1. TaWN2 [Pmm2], C substituting for N (next to 2 Ta and 4 W), 16.7% C: LDA (VWN) DOS near E_F (about ±0.4 eV) 0.306 states/eV per atom
2. rock-salt InN [Fm-3m], Pb substituting for In, 1 in 16: PBEsol DOS near E_F (about ±0.4 eV) 0.067 states/eV per atom